First-principles data

| formula | case | theory | remark | result |
|---|---|---|---|---|
| amorphous InGaZnO4 of low density (5.53 g/cm³) | H atom (neighbours Zn at 1.79 Å (which has 4 O), In at 2.43 Å (5 O); nearest O at 2.14 and 2.25 Å) with the most spin in its sphere at interstitial H (charge 0; as H on metal; nearest metals Zn at 1.8 Å, In at 2.4 Å, Zn at 2.5 Å, In at 2.9 Å and Ga at 3.2 Å) | LAK on r2SCAN geometries | a learned potential made the glass; this form is never the stable one in HSE06 | s contribution to the local spin moment in the PAW sphere 0.262 electrons |
| amorphous indium-gallium oxide (1:5 In:Ga) | Ga atom (neighbours O at 1.84, 1.86 and 1.90 Å; nearest metal Ga at 2.91 Å; 1.82 Å from the defect) with the most spin in its sphere at an O vacancy (charge +1; the missing O was bonded to 3 Ga; nearest metals Ga at 1.8 Å, Ga at 1.8 Å, Ga at 2.0 Å, Ga at 3.3 Å and Ga at 3.5 Å) | r2SCAN | a learned potential made the glass; this form is never the stable one in HSE06 | s contribution to the local spin moment in the PAW sphere 0.113 electrons; p spin population ρp inside the atom's PAW sphere 0.113 electrons; d spin density integrated over the atom's PAW sphere 0.007 electrons |